Benchmark for Lu2Ni21B6 (Fm-3m)

Lattice constant a
- calculated, PBE: 10.61 Å
- expt.: 10.632 Å (298 K)
- expt.: 10.624 Å (298 K)